Simulation summary

[r2SCAN] orthorhombic LiBiSiO4 (space group Pnma): computed E_P at the smallest direct gap = 0.00 eV
[a photodiode's simulation (drift-diffusion, with HSE06's gap and AMSET on r²SCAN's bands)] BaY2Si3O10 (space group P21/m) (remark: for evenly absorbed light, since the calculation absorbs none): PD bandwidth = 0.11 GHz, saturation current density J_sat = 30.5 A/cm²
[r²SCAN+rVV10] triclinic mercury indium telluride HgIn6Te4 (space group P-1): ΔH_f = -0.2 eV atom⁻¹
[PBEsol, for the best-conducting or the mean polarisation] tetragonal scandium zirconium nitride Sc4ZrN4 (space group I4/m), wavelength: 555, thickness: 200 (remark: above a zero of ε1 at 2.08 eV that is too damped to count): lowest plasmon energy (best-conducting or mean polarization) = 13.41 eV
[a fit to the RPA's screening (on r²SCAN's bands)] orthorhombic barium yttrium copper telluride BaYCuTe3 (space group Cmcm): inverse screening length = 1.20 Å⁻¹
[r2SCAN] triclinic cerium hafnium oxide CeHf3O8 (space group P-1): volumetric mass density = 9.10 g/cm^3, energy above the convex hull of competing phases = 62 meV atom⁻¹, cohesive energy = 7.53 eV atom⁻¹
[r2SCAN] YCu4Si2 (space group P42/mnm): net spin moment = 0.0 μB/atom
[anisotropic Eliashberg theory in PBEsol, with spin-orbit coupling] tetragonal tantalum selenide Ta2Se (space group P4/nmm): T_c (anisotropic Eliashberg + SOC) = 4.4 K